1. SnCd2Pb4Te7 [R3m, no. 160]: MACE-MPA-0 (machine-learned potential) (remark: without LO-TO splitting) highest zone-center phonon frequency 136 cm⁻¹
2. Li2La4Pd3Pt3 [I4/mmm]: r2SCAN meta-GGA volume 21.1 Å³ per atom
3. Rb2P2SO5 [Imm2, no. 44], in the Cs2P2SO5 lattice: r2SCAN meta-GGA (remark: without LO-TO splitting) highest zone-center phonon frequency 1251 cm⁻¹
4. SrBaTe2 [R3m, no. 160]: r2SCAN meta-GGA computed smallest direct gap 2.589 eV